Within r²SCAN + T-matrix, Alᵢ in carbon (C) (space group Fd3̄m, #227) (charge +2, 1 unpaired electron) (remark: not checked against measurements; leaves out scattering by the defect's spin or reorientation) is found to have a lowest frequency of resonant phonon scattering, identified from phase shifts, sharp or broad of 9.5 THz. Within PBEsol (partly with r²SCAN force constants) + T-matrix, W_{Si} in beta-silicon carbide (neutral, 2 unpaired electrons) (remark: not checked against measurements; leaves out scattering by the defect's spin or reorientation; from a small supercell, whose images affect the defect strongly; the force constants are rough; sensitive to a small gap between the defect's levels) is found to have a lowest frequency of resonant phonon scattering, identified from phase shifts, sharp or broad of 2.9 THz. N_{Ge} in zinc-blende GeSi (ordered model, neutral, 1 unpaired electron, N relaxed off the site) was studied in PBEsol (partly with r²SCAN force constants) + T-matrix (remark: not checked against measurements; leaves out scattering by the defect's spin or reorientation; from a small supercell, whose images affect the defect strongly; the real, disordered material conducts heat much less well), where its lowest frequency of resonant phonon scattering, identified from phase shifts, sharp or broad equals 4.4 THz. Within r²SCAN + T-matrix, La_{B} in zinc-blende boron arsenide (neutral, La relaxed off the site) (remark: not checked against measurements; rough, as an atom is too loosely held to be harmonic; its structure depends on the supercell's size) is found to have a lowest frequency of resonant phonon scattering, identified from phase shifts, sharp or broad of 1.1 THz. Within HSE06 (partly with r²SCAN force constants) + T-matrix, the N vacancy in indium(III) nitride (InN) (charge +1) (remark: not checked against measurements; the defect's scattering is probably a little low; a charged defect's resonance can depend on the cell's size; a lower structure may have been missed; this charge state may not be the stable one) is found to have a lowest frequency of resonant phonon scattering, identified from phase shifts, sharp or broad of 1.5 THz. Within r²SCAN + T-matrix, Hf on Ga's site in zinc-blende GaAs (space group F-43m) (neutral, 1 unpaired electron) (remark: not checked against measurements; leaves out scattering by the defect's spin or reorientation; the force constants are rough; sensitive to a small gap between the defect's levels) is found to have a lowest frequency of resonant phonon scattering, identified from phase shifts, sharp or broad of 1.5 THz. Within HSE06 (partly with r²SCAN force constants) + T-matrix, interstitial O in BN (space group F-43m) (charge +1, 1 unpaired electron) (remark: not checked against measurements; the defect's scattering is probably a little low; a charged defect's resonance can depend on the cell's size; leaves out scattering by the defect's spin or reorientation; from a small supercell, whose images affect the defect strongly) is found to have a lowest frequency of resonant phonon scattering, identified from phase shifts, sharp or broad of 10 THz. Within HSE06 (partly with r²SCAN force constants) + T-matrix, F_{P} in gallium(III) phosphide (GaP) (neutral, F relaxed off the site, like an interstitial beside a vacancy) (remark: not checked against measurements) is found to have a lowest frequency of resonant phonon scattering, identified from phase shifts, sharp or broad of 2.2 THz. Within HSE06 (partly with r²SCAN force constants) + T-matrix, Re on Mg's site in MgO (space group Fm-3m) (charge +2, 3 unpaired electrons) (remark: not checked against measurements; the defect's scattering is probably a little low; a charged defect's resonance can depend on the cell's size; leaves out scattering by the defect's spin or reorientation) is found to have a lowest frequency of resonant phonon scattering, identified from phase shifts, sharp or broad of 4.4 THz. Within HSE06 (partly with r²SCAN force constants) + T-matrix, Co on Zn's site in ZnInGaO4 (space group R3m) (ordered model, charge +1, 4 unpaired electrons) (remark: not checked against measurements; the defect's scattering is probably a little low; a charged defect's resonance can depend on the cell's size; leaves out scattering by the defect's spin or reorientation; the change in the bonds probably reaches beyond the atoms calculated; the real, disordered material conducts heat much less well) is found to have a lowest frequency of resonant phonon scattering, identified from phase shifts, sharp or broad of 2.5 THz. Within r²SCAN + T-matrix, Ba on Ga's site in wurtzite GaN (space group P63mc) (charge -1) (remark: not checked against measurements; the defect's scattering is probably a little low; a charged defect's resonance can depend on the cell's size) is found to have a lowest frequency of resonant phonon scattering, identified from phase shifts, sharp or broad of 2.3 THz. Sb on In's site in zinc-blende InAs (space group F-43m) (charge +2) was studied in r²SCAN + T-matrix (remark: not checked against measurements; the defect's scattering is probably a little low; a charged defect's resonance can depend on the cell's size; the host's gap nearly or wholly closes in this functional), where its lowest frequency of resonant phonon scattering, identified from phase shifts, sharp or broad equals 2.3 THz. Within HSE06 (partly with r²SCAN force constants) + T-matrix, Sb on Al's site in zinc-blende AlP (space group F-43m) (neutral) (remark: not checked against measurements; from a small supercell, whose images affect the defect strongly; rough, as an atom is too loosely held to be harmonic; the force constants are rough) is found to have a lowest frequency of resonant phonon scattering, identified from phase shifts, sharp or broad of 1.3 THz. Within HSE06 (partly with r²SCAN force constants) + T-matrix, Cr_{In} in indium(III) phosphide (InP) (neutral, 3 unpaired electrons) (remark: not checked against measurements; leaves out scattering by the defect's spin or reorientation; rough, as its electronic state depends on the k-points; rough, as an atom is too loosely held to be harmonic) is found to have a lowest frequency of resonant phonon scattering, identified from phase shifts, sharp or broad of 0.29 THz. Within r²SCAN + T-matrix, La_{Sn} in rutile stannic oxide (space group P4₂/mnm, #136) (charge -1) (remark: not checked against measurements; the defect's scattering is probably a little low; a charged defect's resonance can depend on the cell's size) is found to have a lowest frequency of resonant phonon scattering, identified from phase shifts, sharp or broad of 1.1 THz. Within HSE06 (partly with r²SCAN force constants) + T-matrix, Ca_{Ga} in monoclinic gallia (octahedral Ga site, charge -1) (remark: not checked against measurements; the defect's scattering is probably a little low; a charged defect's resonance can depend on the cell's size) is found to have a lowest frequency of resonant phonon scattering, identified from phase shifts, sharp or broad of 6.1 THz.